Simulation summary

NiAs-type aluminium arsenide in P63/mmc, #194 by MACE-MPA-0 (machine-learned potential) -> VRH shear modulus G 34.79 GPa, Young's modulus (Voigt–Reuss–Hill average) 91.33 GPa, stiffness matrix element C11 118.9 GPa, stiffness matrix element C12 57.58 GPa, stiffness matrix element C13 58.38 GPa, stiffness matrix element C33 148.6 GPa [measured: AlAs (F-43m): shear modulus 42.4 GPa, Young's modulus 116 GPa]
tetragonal TiNb2Ga2 in P4/mbm, #127 by MACE-MPA-0 (machine-learned potential) -> VRH shear modulus G 87.54 GPa, Young's modulus (Voigt–Reuss–Hill average) 222.3 GPa, stiffness matrix element C11 262.1 GPa, stiffness matrix element C12 87.54 GPa, stiffness matrix element C13 129.4 GPa, stiffness matrix element C33 230.0 GPa
Ba5Ga2Bi5 in C2/m by PET-OMAD-S (machine-learned potential) -> VRH shear modulus G 15.64 GPa, Young's modulus (Voigt–Reuss–Hill average) 39.79 GPa, Hill-averaged Poisson ratio 0.272, isotropic aggregate VP 2.641 km s⁻¹, transverse acoustic velocity vT in polycrystalline form 1.477 km s⁻¹, Debye temperature from elastic wave velocities 148.1 K
orthorhombic Ca3Cu2Ga9 in Immm, #71 by SevenNet-l3i5 (machine-learned potential) -> VRH shear modulus G 17.95 GPa, Young's modulus (Voigt–Reuss–Hill average) 48.27 GPa, Hill-averaged Poisson ratio 0.344
rhombohedral Bi3ScO6 in R-3, #148 by SevenNet-0 (machine-learned potential) -> VRH shear modulus G 29.38 GPa, Young's modulus (Voigt–Reuss–Hill average) 77.01 GPa, stiffness matrix element C11 111.1 GPa, stiffness matrix element C12 39.04 GPa, stiffness matrix element C13 52.71 GPa, stiffness matrix element C33 98.38 GPa
Ge5Si in P21/m by DFT (PBEsol) -> VRH shear modulus G 51.93 GPa, Young's modulus (Voigt–Reuss–Hill average) 125.8 GPa, Hill-averaged Poisson ratio 0.211, empirical Vickers hardness estimate 7.842 GPa, isotropic aggregate VP 5.403 km s⁻¹
InCdTiCl6 in P312 by PET-OMat-S (machine-learned potential) -> VRH shear modulus G 5.39 GPa, Young's modulus (Voigt–Reuss–Hill average) 14.57 GPa, stiffness matrix element C11 34.74 GPa, stiffness matrix element C12 21.08 GPa, stiffness matrix element C13 11.42 GPa, stiffness matrix element C33 14.32 GPa
VRuAg2 in P4/nmm by PET-OMAD-S (machine-learned potential) -> VRH shear modulus G 58.52 GPa, Young's modulus (Voigt–Reuss–Hill average) 154.7 GPa, stiffness matrix element C11 240.6 GPa, stiffness matrix element C12 91.88 GPa, stiffness matrix element C13 116.8 GPa, stiffness matrix element C33 175.0 GPa
hexagonal Mg3Pt2PdGa3 in P-62m, #189 by SevenNet-0 (machine-learned potential) (remark: doubtful: it relaxed to a cell whose proportions differ from the given one's by over 8%) -> VRH shear modulus G 15.07 GPa, Young's modulus (Voigt–Reuss–Hill average) 42.55 GPa, stiffness matrix element C11 136.8 GPa, stiffness matrix element C12 99.73 GPa, stiffness matrix element C13 86.87 GPa, stiffness matrix element C33 72.59 GPa
hexagonal KBaMo6Te6 in P-6, #174 by DFT (PBEsol) -> VRH shear modulus G 27.35 GPa, Young's modulus (Voigt–Reuss–Hill average) 67.97 GPa, highest phonon frequency at q = 0 for the cell used in the calculation 268.0 cm-1, mixing energy relative to BaMo3Te3 and KMo3Te3 in the P63/m structure -4.822 meV atom⁻¹, Hill-averaged Poisson ratio 0.242, isotropic aggregate VP 3.367 km s⁻¹
hexagonal MoRu4Co in P-6m2, #187 by PET-OMat-S (machine-learned potential) -> VRH shear modulus G 128.2 GPa, Young's modulus (Voigt–Reuss–Hill average) 329.5 GPa, stiffness matrix element C11 420.7 GPa, stiffness matrix element C12 178.4 GPa, stiffness matrix element C13 155.3 GPa, stiffness matrix element C33 479.0 GPa
tetragonal Ni2Pd3AuZn6 in I4mm, #107 by DFT (PBEsol) -> VRH shear modulus G 54.40 GPa, Young's modulus (Voigt–Reuss–Hill average) 147.0 GPa, highest phonon frequency at q = 0 for the cell used in the calculation 240.4 cm-1, Hill-averaged Poisson ratio 0.351, isotropic aggregate VP 4.700 km s⁻¹, transverse acoustic velocity vT in polycrystalline form 2.252 km s⁻¹
tetragonal CdSnSb2 in I-42d, #122 by DFT (PBEsol) -> VRH shear modulus G 18.23 GPa, Young's modulus (Voigt–Reuss–Hill average) 47.92 GPa, stiffness matrix element C11 59.11 GPa, stiffness matrix element C12 35.08 GPa, stiffness matrix element C13 34.98 GPa, stiffness matrix element C33 58.80 GPa
In6Ga4As5P3Sb2 in Cm by SevenNet-l3i5+D3(BJ) (machine-learned potential) -> VRH shear modulus G 22.62 GPa, Young's modulus (Voigt–Reuss–Hill average) 59.78 GPa, highest phonon frequency at q = 0 for the cell used in the calculation 340.2 cm-1, mixing energy relative to In3Ga2P4Sb and In3Ga2As4Sb in the R3m structure -2.153 meV atom⁻¹, Hill-averaged Poisson ratio 0.322, empirical Vickers hardness estimate 3.415 GPa
monoclinic Cs2CaZn2S4 in C2/m, #12 by r2SCAN meta-GGA -> VRH shear modulus G 19.69 GPa, Young's modulus (Voigt–Reuss–Hill average) 49.09 GPa, Hill-averaged Poisson ratio 0.246, isotropic aggregate VP 3.872 km s⁻¹, transverse acoustic velocity vT in polycrystalline form 2.246 km s⁻¹, Debye temperature from elastic wave velocities 248.3 K
Hf3W3C4Si2 in P3m1 by MACE-MPA-0 (machine-learned potential) -> VRH shear modulus G 115.7 GPa, Young's modulus (Voigt–Reuss–Hill average) 296.3 GPa, stiffness matrix element C11 363.7 GPa, stiffness matrix element C12 150.8 GPa, stiffness matrix element C13 163.1 GPa, stiffness matrix element C33 339.1 GPa
hexagonal Ti4NiGaN2 in P-6m2, #187 by PET-OMat-S (machine-learned potential) -> VRH shear modulus G 83.40 GPa, Young's modulus (Voigt–Reuss–Hill average) 213.4 GPa, stiffness matrix element C11 281.0 GPa, stiffness matrix element C12 91.85 GPa, stiffness matrix element C13 110.7 GPa, stiffness matrix element C33 263.2 GPa
hexagonal CaPtO3 in P6322, #182 by DFT (PBEsol) -> VRH shear modulus G 45.48 GPa, Young's modulus (Voigt–Reuss–Hill average) 119.3 GPa, stiffness matrix element C11 131.7 GPa, stiffness matrix element C12 71.78 GPa, stiffness matrix element C13 68.29 GPa, stiffness matrix element C33 337.6 GPa
tetragonal Mg5PdIn2 in I4/mmm, #139 by PET-OMAD-S (machine-learned potential) -> VRH shear modulus G 24.51 GPa, Young's modulus (Voigt–Reuss–Hill average) 63.79 GPa, highest phonon frequency at q = 0 for the cell used in the calculation 301.0 cm-1, mixing energy relative to Pd3In and Mg3In in the Pm-3m structure -57.76 meV atom⁻¹, Hill-averaged Poisson ratio 0.301, isotropic aggregate VP 4.245 km s⁻¹
Co4PtNi15 in P4/mmm by MACE-MPA-0 (machine-learned potential) -> VRH shear modulus G 104.7 GPa, Young's modulus (Voigt–Reuss–Hill average) 271.5 GPa, stiffness matrix element C11 315.6 GPa, stiffness matrix element C12 174.8 GPa, stiffness matrix element C13 176.3 GPa, stiffness matrix element C33 312.5 GPa
tetragonal WRu5Al4 in P4/mmm, #123 by MACE-MPA-0 (machine-learned potential) -> VRH shear modulus G 117.9 GPa, Young's modulus (Voigt–Reuss–Hill average) 300.0 GPa, stiffness matrix element C11 361.2 GPa, stiffness matrix element C12 111.9 GPa, stiffness matrix element C13 170.0 GPa, stiffness matrix element C33 353.6 GPa
monoclinic Ba3CaAu2O4Cl2 in Pm, #6 by DFT (PBEsol) -> VRH shear modulus G 14.90 GPa, Young's modulus (Voigt–Reuss–Hill average) 40.49 GPa, highest phonon frequency at q = 0 for the cell used in the calculation 595.5 cm-1, mixing energy relative to Ba2AuO2Cl and Ca2AuO2Cl in the R-3m structure 25.39 meV atom⁻¹, Hill-averaged Poisson ratio 0.359, isotropic aggregate VP 3.417 km s⁻¹
Fe2Co3Pd2 in C2/m by EAM (force field) -> VRH shear modulus G 49.82 GPa, Young's modulus (Voigt–Reuss–Hill average) 136.0 GPa, highest phonon frequency at q = 0 for the cell used in the calculation 257.1 cm-1, Hill-averaged Poisson ratio 0.365, isotropic aggregate VP 4.958 km s⁻¹, transverse acoustic velocity vT in polycrystalline form 2.284 km s⁻¹
hexagonal CrRu2 in P63/mmc, #194 by PET-OMat-S (machine-learned potential) -> VRH shear modulus G 127.8 GPa, Young's modulus (Voigt–Reuss–Hill average) 331.4 GPa, stiffness matrix element C11 486.3 GPa, stiffness matrix element C12 226.5 GPa, stiffness matrix element C13 137.0 GPa, stiffness matrix element C33 473.0 GPa